Simulation summary

r²SCAN gives tetragonal Tb2Ni2In in No. 127 a states at the Fermi level of 0.59 per eV per atom.
r²SCAN predicts that cubic Zr6Zn23Si in No. 225 has a states at the Fermi level of 0.24 per eV per atom.
r²SCAN predicts that tetragonal TaZn2Ga4 in No. 139 has a states at the Fermi level of 0.34 per eV per atom.
r2SCAN+rVV10 gives monoclinic TlCuPaTe4 in No. 11 a states at the Fermi level of 0.19 per eV per atom.
r²SCAN gives monoclinic Pd8AuGa2 in No. 12 a states at the Fermi level of 0.46 per eV per atom.
r²SCAN predicts that tetragonal CrPd5Cu4 in No. 123 has a states at the Fermi level of 0.41 per eV per atom.
r²SCAN predicts that Ba3Sn5 in Fdd2 has a states at the Fermi level of 0.31 per eV per atom.
r²SCAN gives tetragonal Y2AgAu3 in No. 99 a states at the Fermi level of 0.36 per eV per atom.
r2SCAN+rVV10 gives La4RhSe3 in Cmmm a states at the Fermi level of 0.69 per eV per atom.
r²SCAN predicts that CaIrIn4 in Pmma has a states at the Fermi level of 0.21 per eV per atom.
r²SCAN predicts that SrHfZn4 in P6/mmm has a states at the Fermi level of 0.37 per eV per atom.
r²SCAN gives Fe6RhIr in P4/mmm a states at the Fermi level of 0.31 per eV per atom.
r2SCAN+rVV10 predicts that tetragonal LaAuSe in No. 129 has a states at the Fermi level of 0.16 per eV per atom.
r²SCAN predicts that monoclinic Ba8AuZn2 in No. 12 has a states at the Fermi level of 0.84 per eV per atom.
r²SCAN gives rhombohedral Pr2Cr3Co14 in No. 166 a states at the Fermi level of 1.06 per eV per atom.
r²SCAN predicts that rhombohedral Tm2Fe17C3 in No. 166 has a states at the Fermi level of 0.52 per eV per atom.
r²SCAN gives tetragonal VCuZnAl in No. 99 a states at the Fermi level of 0.28 per eV per atom.
r²SCAN gives Ca2Ag9Sn in R-3m a states at the Fermi level of 0.31 per eV per atom.
r²SCAN predicts that rhombohedral CaMg2Zn2Ga2 in No. 166 has a states at the Fermi level of 0.23 per eV per atom.
r²SCAN predicts that tetragonal MgZr3Cu4 in No. 139 has a states at the Fermi level of 0.74 per eV per atom.
r²SCAN predicts that monoclinic Sc3FeSi3 in No. 12 has a states at the Fermi level of 0.46 per eV per atom.
r²SCAN gives rhombohedral Y8PtP3Se4 in No. 166 a states at the Fermi level of 0.58 per eV per atom.
r²SCAN gives hexagonal YPd3Ga2 in No. 191 a states at the Fermi level of 0.53 per eV per atom.
r²SCAN gives tetragonal La2Pd4AuAs3 in No. 115 a states at the Fermi level of 0.46 per eV per atom.
r²SCAN gives orthorhombic TiPtZn in No. 63 a states at the Fermi level of 0.44 per eV per atom.
r²SCAN gives orthorhombic Ca2RhZn2 in No. 71 a states at the Fermi level of 0.44 per eV per atom.
r²SCAN predicts that tetragonal LaCrAsO in No. 129 has a states at the Fermi level of 0.51 per eV per atom.
r²SCAN predicts that Y6C2O3N in C2/m has a states at the Fermi level of 0.14 per eV per atom.
r²SCAN predicts that hexagonal Y3CoGa3Ge2 in No. 189 has a states at the Fermi level of 0.27 per eV per atom.
r²SCAN gives tetragonal CaFeNiAs2 in No. 119 a states at the Fermi level of 0.39 per eV per atom.
r²SCAN predicts that tetragonal LaAu3Ga4 in No. 123 has a states at the Fermi level of 0.43 per eV per atom.
r²SCAN predicts that monoclinic VCrGa in No. 12 has a states at the Fermi level of 0.38 per eV per atom.